{"compound": "bare Ru(0001)", "system": "surface Ru atom (bonded to 9 Ru, and to Cl and Al of the adsorbate; level with the adsorbate-free surface's top heavy atom) beside reacted AlMeCl2 (split into CH3AlCl (on Ru) and Cl (on Ru)), coverage 0.99 per nm²", "method": "RPBE ΔSCF on r²SCAN+rVV10 geometries", "remark": "its lab check passed, but had no case like this; other products may be lower", "E_B(Ru 3d5/2) (E_F = 0, calibrated to one experimental line) [eV]": 279.81, "Ru 3d5/2 core-level shift with respect to the substrate line [eV]": -0.19}